DFT results

r2SCAN ΔSCF on r2SCAN+rVV10 geometries predicts that a C atom (bonded to 3 H and C; 0.4 Å above the adsorbate-free surface's top heavy atom) of intact adsorbed SiMe3(NEt2) on dried amorphous SiO2 substrate with exposed, strained silicon sites and 1.4 × 10¹⁴ free OH groups per cm² (surface coverage 0.69 nm⁻²) (remark: its lab check passed, but had no case like this; one small patch, and a learned potential made the glass; the surface is metastable, as it has a lower form) has a C 1s BE (vs. E_vac of the adsorbate-free surface, one-point calibration to experiment) of 290.49 eV.
r2SCAN ΔSCF on r2SCAN+rVV10 geometries gives a C atom (bonded to H, 2 C and Ru, and to Mo of the surface; one of 2 alike) of intact adsorbed RuCp2 on clean Mo(110) (surface coverage 0.89 nm⁻²) (remark: its lab check passed, but had no case like this; partly dissociated, with a bond stretched by over 18%) a C 1s core-level binding energy relative to E_F (calibrated against one experimental peak) of 284.31 eV.
PBEsol ΔSCF on r2SCAN+rVV10 geometries gives a C atom (in C6H18N3Zr; bonded to 3 H and N; one of 6 alike) of reacted Zr(NMe2)4 (split into C6H18N3Zr (on Hf and O) and C2H7N (with H from the slab, with no bond to the surface)) on hydroxylated m-HfO2(-111) slab with 2.3 singly coordinated and 2.3 bridge-bonded OH groups per nm² of surface (surface coverage 0.76 nm⁻²) (remark: its lab check passed, but had no case like this; other products may be lower) a C 1s BE (vs. E_vac of the adsorbate-free surface, one-point calibration to experiment) of 290.69 eV.
RPBE ΔSCF on r2SCAN+rVV10 geometries predicts that a C atom (in C10H9Ru; bonded to 2 C and Ru, and to 3 Ru of the surface) of the adsorbed product of the step RuCp2 → C10H9Ru* + H* (RuCp2 dissociates at a C-H bond of a ring) on clean Ru(0001) (surface coverage 0.99 nm⁻²) (remark: its lab check passed, but had no case like this; the product may have lower forms) has a C 1s core-level binding energy relative to E_F (calibrated against one experimental peak) of 284.67 eV.